Computed values

Q: What does r2SCAN meta-GGA give for Sn as a dilute alloying solute in β-Ta$_{3}$Ge?
A: The solution energy of Sn on the Ge site is 0.66 eV, the ΔH$_{sol}$(Sn on Ge site) at saturation is 1.00 eV, the relaxation volume of Sn on the Ge site is 7.8 Å^3 and the binding energy between a vacancy and substitutional tin on the germanium site is 0.62 eV.